Calculated properties

## InGa3Se4 [P3m1]
PBE+D3(BJ) results
formation enthalpy: -0.5 eV atom⁻¹

## ordered AlAs0.875Sb0.125 [Pm], +2.4% uniaxial strain along [010], other dimensions held
DFT-LDA results
hole effective mass (harmonic mean over directions): 0.271 m₀

## barium tantalum tin oxide (Ba2TaSnO6) [P4/mmm]
DFT (PBEsol) results
volume: 14 A^3/atom

## m-HfO2, +1% biaxial strain in the (010) plane, other dimensions held
DFT (PBEsol) results
electron effective mass: 1.47 m₀